Crystal; Symmetry; Case; Functional; Remark; Result
3C-silicon carbide; -; Si-site W, charge q = 0, 2S = 2; HSE06 (partly with r2SCAN force constants) + T-matrix and Boltzmann transport; "the same calculation in r2SCAN missed its lab check; leaves out scattering by the defect's spin or reorientation; rough, as it's largely extrapolated to long waves; from a small supercell, whose images affect the defect strongly"; 300 K lattice thermal conductivity at a defect density of 1E21 cm-3 48.3 W/m-K
bixbyite In2O3; Ia-3; Be on In's site, C2-symmetric In site, charge +3, Be relaxed off the site, no free-carrier scattering, 1e20 defects/cm³; r2SCAN + T-matrix and Boltzmann transport; "this method missed its lab check on dopants that give free carriers; the defect's scattering is probably a little low"; κ_lat at 300 K with the defect modeled as a pure force-constant perturbation 9.97 W/m-K
ZnInGaO₄ (indium gallium zinc oxide); R3m, rhombohedral; Ga-site Zr, modeled as ordered, q = +1 defects at 1E20/cm³, no phonon scattering by electrons or holes; r2SCAN + T-matrix and Boltzmann transport; "this method missed its lab check on dopants that give free carriers; the defect's scattering is probably a little low; the real, disordered material conducts heat much less well"; phonon thermal conductivity parallel to the c-axis at T = 300 K 16.7 W/m-K